Zn4S2SeTe (Pmm2), neutral Se vacancy, 32-atom cell, from the pure elements by DFT-HSE06 (remark: doubtful: it includes the strain energy of another functional's geometry) → defect formation energy 3.48 eV